First-principles data

r2SCAN on HSE06 geometries gives an O-site vacancy complexed with a C-on-Al substitution (V_O–C_Al) in α-aluminum oxide in R-3c (charge 0, spin 1/2, about C1 symmetry, nucleus: Al with 5 O at 1.85 to 2.00 Å and 1 C at 2.23 Å, 2.23 Å from the atom with the most spin) (remark: this charge is never the stable one; the sign means little, as η is near 1) a ²⁷Al quadrupolar coupling constant of -3.86 MHz.
HSE06 hybrid DFT gives a Mg-on-Al substitution (Mg_Al) in AlN (aluminum nitride) (charge 0, spin 1/2, about C3v symmetry, nucleus: Al with 4 N at 1.89 to 1.90 Å, 4.24 Å from the atom with the most spin, mean of 6 alike) a ²⁷Al quadrupolar coupling constant of 1.39 MHz, an EFG asymmetry parameter η of 0.85, a net unpaired spin inside the atomic Voronoi polyhedron of 0.001 electrons and a d-orbital spin population in the atom's PAW sphere of 0.001 electrons.